Simulation summary

| formula | space group | system | theory | remark | result |
|---|---|---|---|---|---|
| TiSnS3Se | P3m1, No. 156 | S(i)[0] center, 24-atom host supercell, chemical potentials taken from the elemental phases | LDA | doubtful: it includes the strain energy of another functional's geometry | formation energy E_f 1.12 eV |
| NbWS2Te2 | P-6m2, No. 187 | Re(W) center, substituted fraction x = 1/4 | optB88-vdW | doubtful: the cells may differ in a second way, such as a distortion that only some of them made, so their differences needn't come from the stated change | substitution energy E_sub 1.47 eV |